First-principles data

When a CaLa2Zn(001) slab in Immm (18.4 Å film) is calculated with r2SCAN, the density of states within about 0.2 eV of the Fermi level is 1.241 states/eV per atom.